First-principles data

Calculations on Ga$_2$PdTe$_4$ [#87] with r2SCANh yield a net magnetization of 0.00 μB/atom.

Calculations on CaNd3Te4 [Cmmm] with r2SCAN meta-GGA yield a shear modulus of 26 GPa and an E of 69 GPa.

Calculations on V$_3$Nb$_6$O$_{11}$ [#164] with r2SCAN+U yield an atomic volume of 12.4 Å^3/atom.

Calculations on BaGe$_2$O$_5$ [#64] with HSE06 hybrid DFT yield a heat of formation of -2.09 eV atom⁻¹.